First-principles data

We ran DFT (LDA) on Ge3Si3N8 [R3] (+3% uniaxial strain along [0001]) and found that its average electron effective mass is 0.38 m_e.